Calculations on H1 Li1 O6 V2 [R3] with AM05 yield a computed minimum direct band gap of 2.405 eV.